crystal & symmetry & method & result \\
\hline
Zr8Co2Rh & C2/m & r²SCAN & mean Bader charge (Zr) 0.86 e; mean Bader charge (Co) -2.17 e; mean Bader charge (Rh) -2.50 e \\
Mg-Hf-Fe-Rh compound Mg2HfFeRh4 & P4/mmm, No. 123 & r²SCAN & bulk modulus 171 GPa \\
Na3ScCr2Te6 (sodium scandium chromium telluride) & C2/m, No. 12 & r²SCAN+rVV10 & hole mass (along b) 0.41 m_e; hole mass (along a) 0.42 m_e; hole mass (normal to the ab plane) 28 m_e \\
AgSnVO5 & C2/c & r²SCAN & formation energy -1.83 eV per atom \\